Computed values

## Li3MgN4ScZr (Cm)
HSE06 results
theoretical least direct gap: 2.94 eV
theoretical band gap with spin-orbit coupling: 2.82 eV

## Li7Na2Sb3 (P-3m1)
HSE06 results
theoretical least direct gap: 2.20 eV
theoretical band gap with spin-orbit coupling: 1.00 eV

## F2Hf6O11 (P-1)
HSE06 results
theoretical least direct gap: 5.95 eV

## CrMn2O6Ta (R32)
r2SCAN+U results
theoretical least direct gap: 2.38 eV